Calculations on LiCu2TaO4 in C2/c (element: O) with r2SCAN, with a core hole yield a mean EB(O 1s) with the core hole included of 529.99 eV and a span of 1s XPS binding energies over all oxygen sites of 0.28 eV.